PBE0 run on beta-Ga₂O₃, Be-Be pair (Be_Ga–Be_Ga) (remark: the host may rearrange around Be_Ga–Be_Ga(+2)) finished: binding energy (positive if they attract) (Be_Ga(+1) + Be_Ga(+1) → Be_Ga–Be_Ga(+2)) = 0.32 eV
r²SCAN run on hexagonal La₂O₃ [P3̄m1, #164], Y-N pair (Y_La–N_O) (remark: the host may rearrange around N_O–Y_La(+2); the host may rearrange around N_O(+2)) finished: binding energy (positive if they attract) (N_O(+2) + Y_La(0) → N_O–Y_La(+2)) = 0.34 eV